Simulation summary

According to PBEsol, GaB2N2P (space group I-4m2) (-0.5% biaxial strain in the (110) plane) has an energy difference ΔE with respect to the unstrained lattice of 0.667 meV per atom and an average in-plane normal stress (+ tensile, − compressive) of -2.179 GPa.
At the PBEsol level, HgCu₂GeS₂Te₂ (space group C2) (+2% (010) biaxial strain, out-of-plane dimension fixed) shows an energy difference ΔE with respect to the unstrained lattice of 7.647 meV per atom and an average in-plane normal stress (+ tensile, − compressive) of 2.490 GPa.
According to PET-OMat-S (machine-learned potential), Ti2NbSi2 (space group P4/mbm) (+3% uniaxial strain along [110], other dimensions held) has an energy difference ΔE with respect to the unstrained lattice of 12.53 meV per atom and a uniaxial stress (+ tensile, − compressive) of 8.396 GPa.
According to PBEsol, CdCN2 (space group R-3m) (+4.5% shear strain between [0001] and [11-20]) has an energy difference ΔE with respect to the unstrained lattice of 0.991 meV per atom and a τ of 0.555 GPa.
At the PET-MAD-S 1.6 (machine-learned potential) level, chalcostibite copper antimony disulphide (biaxially strained by -0.5% in the (001) plane) shows an energy difference ΔE with respect to the unstrained lattice of 0.309 meV per atom and an average in-plane normal stress (+ tensile, − compressive) of -0.476 GPa.
At the GFN1-xTB (tight binding) level, aluminium arsenide (space group P4₂/mnm) (-2.4% [110] uniaxial strain) shows an energy difference ΔE with respect to the unstrained lattice of 2.110 meV per atom and a uniaxial stress (+ tensile, − compressive) of -1.172 GPa.
At the PBEsol level, Sr2CdSb2 (space group Cmc21) (-0.5% uniaxial strain along [001]) shows an energy difference ΔE with respect to the unstrained lattice of 0.056 meV per atom and a uniaxial stress (+ tensile, − compressive) of -0.110 GPa.
At the PBEsol level, cubic magnesium dioxide (biaxially strained by -3% in the (001) plane) shows an energy difference ΔE with respect to the unstrained lattice of 16.35 meV per atom and an average in-plane normal stress (+ tensile, − compressive) of -9.692 GPa.
According to r2SCAN+D3(BJ), sulfurous anhydride (space group P2₁2₁2₁) (under +3% shear between [001] and [010]) has an energy difference ΔE with respect to the unstrained lattice of 0.438 meV per atom and a τ of 0.274 GPa.
At the AM05 level, tetragonal WO3 (space group P4/ncc) (+3% uniaxial strain along [110], other dimensions held) shows an energy difference ΔE with respect to the unstrained lattice of 12.63 meV per atom and a uniaxial stress (+ tensile, − compressive) of 9.789 GPa.
At the MACE-MPA-0 (machine-learned potential) level, ZnTi₂N MAX phase (-1.2% [11̄00] uniaxial strain) shows an energy difference ΔE with respect to the unstrained lattice of 1.264 meV per atom and a uniaxial stress (+ tensile, − compressive) of -2.499 GPa.
According to PBEsol, Mg4SSe3 (space group Pm-3m) (+1.6% uniaxial strain along [110], other dimensions held) has an energy difference ΔE with respect to the unstrained lattice of 1.905 meV per atom and a uniaxial stress (+ tensile, − compressive) of 1.972 GPa.
At the WC level, BiYNa₂Te₄ (space group P2/m) (biaxially strained by +2% in the (100) plane) shows an energy difference ΔE with respect to the unstrained lattice of 3.695 meV per atom and an average in-plane normal stress (+ tensile, − compressive) of 0.903 GPa.
At the PET-OMAD-S (machine-learned potential) level, bcc molybdenum (biaxially strained by -0.8% in the (110) plane) shows an energy difference ΔE with respect to the unstrained lattice of 2.152 meV per atom and an average in-plane normal stress (+ tensile, − compressive) of -2.928 GPa.
According to PET-OMAD-S+D3(BJ) (machine-learned potential), Al₂InYN₄ (space group I4̄) (biaxially strained by +3% in the (001) plane) has an energy difference ΔE with respect to the unstrained lattice of 6.864 meV per atom and an average in-plane normal stress (+ tensile, − compressive) of 2.449 GPa.
At the PBEsol level, In3Al2Sb2As3 (space group R3m) (+2% uniaxial strain along [1-100], other dimensions held) shows an energy difference ΔE with respect to the unstrained lattice of 2.865 meV per atom and a uniaxial stress (+ tensile, − compressive) of 1.698 GPa.
According to PET-OMat-S (machine-learned potential), B4 magnesium selenide (biaxially strained by +1.2% in the (112̄0) plane) has an energy difference ΔE with respect to the unstrained lattice of 1.638 meV per atom and an average in-plane normal stress (+ tensile, − compressive) of 0.814 GPa.
At the PBEsol level, Os₂SrO₆ (space group P3̄1m) (biaxially strained by +0.5% in the (0001) plane) shows an energy difference ΔE with respect to the unstrained lattice of 0.595 meV per atom and an average in-plane normal stress (+ tensile, − compressive) of 1.377 GPa.
According to mBEEF, Al₆P₃AsSb₂ (space group P3m1) (+0.5% [0001] uniaxial strain) has an energy difference ΔE with respect to the unstrained lattice of 0.266 meV per atom and a uniaxial stress (+ tensile, − compressive) of 0.739 GPa.
At the PET-OMat-S (machine-learned potential) level, Al₃PAsSb (space group P3m1) (+2.4% (112̄0) biaxial strain, out-of-plane dimension fixed) shows an energy difference ΔE with respect to the unstrained lattice of 13.04 meV per atom and an average in-plane normal stress (+ tensile, − compressive) of 3.344 GPa.
According to PET-OMat-S (machine-learned potential), wolframite-type scandium orthotantalate (-1% [010] uniaxial strain) has an energy difference ΔE with respect to the unstrained lattice of 0.635 meV per atom and a uniaxial stress (+ tensile, − compressive) of -1.713 GPa.
According to MACE-MPA-0+D3(BJ) (machine-learned potential), Bi₂Se₂IBr (space group Pm) (+2.4% [001] uniaxial strain) has an energy difference ΔE with respect to the unstrained lattice of 1.752 meV per atom and a uniaxial stress (+ tensile, − compressive) of 0.695 GPa.
At the r2SCAN+SOC level, IrLiRb₂Br₆ (space group P3̄m1) (biaxially strained by +2.4% in the (112̄0) plane) shows an energy difference ΔE with respect to the unstrained lattice of 2.762 meV per atom and an average in-plane normal stress (+ tensile, − compressive) of 0.568 GPa.
According to SCAN, AlSc₂N₃ (space group I4/mmm) (+2.25% strain along the [001] axis, no transverse cell relaxation) has an energy difference ΔE with respect to the unstrained lattice of 5.873 meV per atom and a uniaxial stress (+ tensile, − compressive) of 7.940 GPa.